1. Sc$_3$NiAl$_5$ (space group P-62m, hexagonal): PBEsol formation energy -0.57 eV atom⁻¹
2. In$_7$GaSe$_8$ (space group Cm, monoclinic): r2SCAN+D3(BJ)-ATM formation energy -0.66 eV atom⁻¹
3. Mg$_4$In$_4$Ga (space group Cm, monoclinic): LDA (remark: doubtful: it includes the strain energy of another functional's geometry) formation energy -0.09 eV atom⁻¹
4. La3Ta2N6 (space group I4/mmm): r2SCAN+SOC (remark: doubtful: it includes the strain energy of another functional's geometry) formation energy -1.64 eV atom⁻¹
5. LaYMg4Cd2 (space group P4/mmm): HSE06 formation energy -0.19 eV atom⁻¹
6. Ru$_2$GeSi (space group Fm-3m, cubic): HSE06 (remark: doubtful: it includes the strain energy of another functional's geometry) formation energy -0.60 eV atom⁻¹
7. KGaPH (space group P3m1, trigonal): LDA (remark: doubtful: it includes the strain energy of another functional's geometry) formation energy -0.43 eV atom⁻¹
8. Cu$_3$Si (space group Pm-3m, cubic): PET-MAD-S 1.6 (machine-learned potential) formation energy -0.03 eV atom⁻¹; vs measured: Cu3Si (phase not stated): formation enthalpy -13.6 kJ/mol